DFT results

The etch step (*O)2Si(OH)2 + H2O(g) → (*O)Si(OH)3 + *OH (H2O breaking the Si-O back bond; once the site has reacted with 1 H2O) on α-cristobalite SiO2(101) with 4.9 NH2 per nm² (1.63 nm² cell) was studied in HSE06-D3(BJ)//r2SCAN+rVV10 with a ωB97M-V cluster correction (remark: r2SCAN+rVV10 missed its lab check on barriers; the surface is metastable, as it has a lower form), where its activation barrier (from the adsorbed state) equals 1.58 eV, its transition-state energy (relative to the separated reactants) equals 1.10 eV and its reverse barrier equals 0.98 eV.